Calculated properties

Calculations on the reaction Rh(acac)(cod)* → Rh(CH3C(O)CHC(CH2)O)(cod)* + H* on Rh(111) precovered with 11.4 Al per nm² (1.57 nm² cell, acac: acetylacetonate, cod: 1,5-cyclooctadiene) with rev-vdW-DF2 (remark: this method missed its lab check on clean surfaces' barriers; the layer has a lower arrangement that the search missed; the surface itself rearranges; the search may have missed a lower arrangement of the layer) yield an energy of the activated complex relative to the reactant in the gas phase of -2.62 eV. With G0W0@ωB97X-D3(BJ)//ωB97X-D3(BJ), we obtain for gaseous CuHF (name: fluorohydridocopper) (remark: not checked against measurements) a binding energy of occupied level 7 counted down from the HOMO, degenerate levels counted once of 15.2 eV, a binding energy of occupied level 8 counted down from the HOMO, degenerate levels counted once of 15.3 eV, a binding energy of occupied level 9 counted down from the HOMO, degenerate levels counted once of 15.8 eV, a binding energy of occupied level 10 counted down from the HOMO, degenerate levels counted once of 16.9 eV and a binding energy of occupied level 11 counted down from the HOMO, degenerate levels counted once of 34.5 eV. With harmonic transition-state theory on r²SCAN+rVV10//rev-vdW-DF2, we obtain for the dissociation of adsorbed HCOOH to adsorbed HCO and OH on the Ir(111) surface with CO preadsorbed at a coverage of 7.8 nm⁻² (lateral cell area: 1.03 nm²) (remark: the same calculation in rev-vdW-DF2 missed its lab check on clean surfaces' barriers; the layer rearranges into a higher form than its reference, and a lower one may exist) a log10 of the forward rate constant in s⁻¹ at 200 °C of 6.1, a log10 of the forward rate constant in s⁻¹ at 300 °C of 7.2, a log10 of the forward rate constant in s⁻¹ at 400 °C of 7.9 and a log10 of the reverse rate constant in s⁻¹ at 300 °C, per site at unit coverages of 10.2. With r2SCAN meta-GGA, we obtain for As on Ga's site with added H near the interface of Al2O3 on cation-terminated In0.5Ga0.5As(001) (3.1 Å into the In0.5Ga0.5As from interface 1, the upper cation-terminated (001) face of In0.5Ga0.5As against Al2O3) (remark: one site in one model; the passivant doesn't stay bonded at the defect; not checked against measurements) a H binding energy, EF at the valence band top of In0.5Ga0.5As, reference interstitial H 7.3 Å into In0.5Ga0.5As, positive when bound of 0.61 eV, a hydrogen binding energy (> 0 if bound) relative to the interstitial 7.3 Å within In0.5Ga0.5As, EF at mid-gap of In0.5Ga0.5As of 0.70 eV and an E_bind(H) w.r.t. H_i 7.3 Å into In0.5Ga0.5As, positive if bound, EF at CBM(In0.5Ga0.5As) of 0.80 eV.